## baddeleyite-type HfO2, C substitutional on O, on the O site with 3 Hf neighbours at a mean 2.08 Å, net spin 0 μB at charge +4 and 1 μB at charge +3, in a metastable form at charge +3
r2SCAN + one-dimensional multiphonon theory with HSE06 coupling results
remark: it has rearranged away from the named sites; other routes probably dominate; depends on where the coupling is taken; such values missed their lab check badly, and real capture can be far faster
direct multiphonon capture cross-section at 300 K (electron capture at charge +4): 7.8e-20 cm²